Calculated properties

| compound | symmetry | system | functional | remark | result |
|---|---|---|---|---|---|
| rhombohedral Fe3Si2 | No. 166 | (0001) biaxial strain, ε = -0.75% | PET-OMat-S (machine-learned potential) | - | energy relative to the unstrained cell 1.929 meV/atom; mean in-plane stress, positive in tension -3.365 GPa |
| tetragonal ZnTe | No. 136 | [110]–[001] shear strain: +1.5% | Stillinger-Weber (force field) | - | energy relative to the unstrained cell 0.448 meV/atom; shear stress 0.307 GPa |
| tetragonal ZnGa3 | No. 123 | uniaxial ε_[110] = +1.5%, ε⊥ = 0 | MACE-MPA-0 (machine-learned potential) | doubtful: it relaxed to a cell whose proportions differ from the given one's by over 8% | energy relative to the unstrained cell 0.811 meV/atom; uniaxial stress, positive in tension 0.931 GPa |
| hexagonal TiS | No. 187 | (11-20) biaxial strain, ε = +0.8% | PET-OMAD-S (machine-learned potential) | - | energy relative to the unstrained cell 1.793 meV/atom; mean in-plane stress, positive in tension 2.524 GPa |
| rhombohedral ordered Mg0.5Cd0.5Se0.5Te0.5 | No. 160 | (10-10) biaxial strain, ε = -1% | DFT (r2SCAN) | - | energy relative to the unstrained cell 1.392 meV/atom; mean in-plane stress, positive in tension -0.668 GPa |
| orthorhombic ZrNb3Si2 | No. 42 | (010) biaxial strain, ε = +1% | SevenNet-l3i5 (machine-learned potential) | - | energy relative to the unstrained cell 2.557 meV/atom; mean in-plane stress, positive in tension 2.342 GPa |
| pyrite-type PbO2 | Pa-3 | +3% uniaxial strain along [111] | DFT (r2SCAN) | - | energy relative to the unstrained cell 6.481 meV/atom; uniaxial stress, positive in tension 5.558 GPa |
| hexagonal V5Ni | No. 194 | [1-100]–[0001] shear strain: +3.6% | MACE-MPA-0 (machine-learned potential) | - | energy relative to the unstrained cell 2.307 meV/atom; shear stress 1.556 GPa |
| alpha-Bi2SeO5 | No. 39 | (010) biaxial strain, ε = +4.5% | rVV10 | - | energy relative to the unstrained cell 18.96 meV/atom; mean in-plane stress, positive in tension 3.704 GPa |
| orthorhombic ordered Ta0.5Nb0.5As | No. 44 | (001) biaxial strain, ε = +2.4% | DFT (r2SCAN) | - | energy relative to the unstrained cell 19.91 meV/atom; mean in-plane stress, positive in tension 7.631 GPa |
| moganite (SiO2) | No. 15 | [010]–[001] shear strain: +1.5% | PET-MAD-S 1.6 (machine-learned potential) | - | energy relative to the unstrained cell 0.183 meV/atom; shear stress 0.305 GPa |
| tetragonal Ni2AuIn | No. 123 | (100) biaxial strain, ε = -0.75% | MACE-MPA-0 (machine-learned potential) | - | energy relative to the unstrained cell 0.960 meV/atom; mean in-plane stress, positive in tension -1.395 GPa |
| orthorhombic ordered K2LiAl0.5Ga0.5P2 | No. 23 | (001) biaxial strain, ε = -1.5% | DFT (PBEsol) | - | energy relative to the unstrained cell 2.219 meV/atom; mean in-plane stress, positive in tension -1.023 GPa |
| tetragonal CoFe3Ni4 | No. 123 | [100]–[001] shear strain: +4.5% | EAM (force field) | - | energy relative to the unstrained cell 7.536 meV/atom; shear stress 4.761 GPa |
| orthorhombic NbW3Mo | No. 42 | ε_[010] = +2%, uniaxial | DFT (PBEsol) | doubtful | energy relative to the unstrained cell 6.111 meV/atom |
| triclinic CaZrSiGeO7 | No. 1 | (001) biaxial strain, ε = -2.4% | SG4 | - | energy relative to the unstrained cell 10.41 meV/atom; mean in-plane stress, positive in tension -5.181 GPa |